First-principles data

a-SiO₂ with a surface OH coverage of 4.1 per nm², reaction O-H* + Ru(chd)(CO)3 → O-Ru(CO)3(chd·H)* (Ru(chd)(CO)3 = tricarbonyl(1,3-cyclohexadiene)ruthenium) at a full inhibitor layer of acetic acid (bound by AcOH + OH* → C2H3O2* + H2O; 3.4 per nm²), 1.45 nm² cell by HSE06-D3(BJ)//r2SCAN+rVV10 (remark: not checked against measurements; one patch of a glass that a learned potential made; the slab has a lower form) -> ETS relative to the separated reactants 2.61 eV, activation energy from the adsorbed state 3.35 eV, change in transition-state energy on inhibition, inhibited minus uninhibited, most favourable site on each surface 2.74 eV, adsorbed-product state energy with respect to the isolated reactants 1.46 eV
NH₂/NH-terminated amorphous Si₃N₄ (4.3 NH₂/nm², 4.3 NH/nm²), reaction Ru(PhEt)(Et-chd) → Ru(PhEt)* + Et-chd (Ru(PhEt)(Et-chd) = (1-ethyl-1,4-cyclohexadiene)(ethylbenzene)ruthenium) at a full inhibitor layer of acetylacetone (enol) (bound by Hacac + NH2* → C5H7O2* + NH3; 3.4 per nm²), 1.16 nm² cell by HSE06-D3(BJ)//r2SCAN+rVV10 (remark: not checked against measurements; from a constrained structure, not a true saddle; its edge-sharing tetrahedra may be unusually reactive; one patch of a glass that a learned potential made; the slab has a lower form) -> ETS relative to the separated reactants 4.79 eV, change in transition-state energy on inhibition, inhibited minus uninhibited, most favourable site on each surface 3.97 eV
a-HfO₂ with a surface OH coverage of 6.7 per nm², reaction O-H* + HfCl4 → O-HfCl3* + HCl at a full inhibitor layer of benzenethiol (bound by PhSH + OH* → C6H5S* + H2O; 4.2 per nm²), 1.19 nm² cell by r2SCAN+rVV10 (remark: not checked against measurements; from a constrained structure, not a true saddle; one patch of a glass that a learned potential made; other bonds change too) -> ETS relative to the separated reactants 1.38 eV, activation energy from the adsorbed state 1.96 eV, change in transition-state energy on inhibition, inhibited minus uninhibited, most favourable site on each surface 3.03 eV
clean ruthenium (0001) surface, reaction HfCl4 → HfCl3* + Cl* at a full inhibitor layer of methanethiol (bound by MeSH → CH3S* + ½ H2; 6.3 per nm²), less one molecule per cell,, 1.57 nm² cell by r2SCAN+rVV10 (remark: not checked against measurements; an unconfirmed saddle; the inhibitors move aside, over an unknown barrier) -> ETS relative to the separated reactants -1.62 eV, activation energy from the adsorbed state 0.28 eV, change in transition-state energy on inhibition, inhibited minus uninhibited, most favourable site on each surface 1.20 eV
a-Al₂O₃ with a surface OH coverage of 7.2 per nm², reaction O-H* + Ru(C6H6)(chd) → O-Ru(C6H6)(chd·H)* (Ru(C6H6)(chd) = (benzene)(1,3-cyclohexadiene)ruthenium), 1.11 nm² cell by HSE06-D3(BJ)//r2SCAN+rVV10 (remark: r2SCAN+rVV10 missed its lab check on barriers; a lower path may exist; one patch of a glass that a learned potential made; other bonds change too; the slab has a lower form) -> ETS relative to the separated reactants -0.10 eV
clean tungsten (110) surface, reaction HfCp(NMe2)3 → C11H22HfN3* + H* (by C-H scission; HfCp(NMe2)3 = (cyclopentadienyl)tris(dimethylamido)hafnium) at a full inhibitor layer of trimethylamine (bound by NMe3 → C3H8N* + ½ H2; 3.4 per nm²), less one molecule per cell,, 1.48 nm² cell by r2SCAN+rVV10 (remark: not checked against measurements) -> ETS relative to the separated reactants -0.15 eV, activation energy from the adsorbed state 0.92 eV, change in transition-state energy on inhibition, inhibited minus uninhibited, most favourable site on each surface 3.06 eV, adsorbed-product state energy with respect to the isolated reactants -0.87 eV
clean copper (111) surface, reaction [CH3S]* + HfCp(NMe2)3 → NMe2* + [CH3S]Hf(C5H5)(NMe2)2 (HfCp(NMe2)3 = (cyclopentadienyl)tris(dimethylamido)hafnium) at a full inhibitor layer of methanethiol (bound by MeSH → CH3S* + ½ H2; 6.1 per nm²), less one molecule per cell,, 1.48 nm² cell by r2SCAN+rVV10 (remark: not checked against measurements) -> ETS relative to the separated reactants 0.63 eV, activation energy from the adsorbed state 1.52 eV, adsorbed-product state energy with respect to the isolated reactants 0.21 eV, net reaction energy with reactants and products at infinite separation 1.17 eV